{"formula": "2H-WTe2", "case": "two-dimensional structure, 3-layer", "xc": "LDA", "electron affinity χ [eV]": 3.94}